With r2SCAN meta-GGA, we obtain for SrCa2Ag2Al7 (R-3m) a bulk modulus of 68 GPa.